Computed values

c-BN, Be–vacancy complex ($\mathrm{Be_{B}}$–$\mathrm{V_{N}}$), charge +1, spin 1/2, about C3v symmetry, nucleus: B with 4 N at 1.55 to 1.61 Å, 2.4 Å from the atom with the most spin, mean of 3 alike by r2SCAN on HSE06 geometries => e²qQ/h for ¹¹B 0.71 MHz, atomic spin population (Voronoi partitioning) 0.006 electrons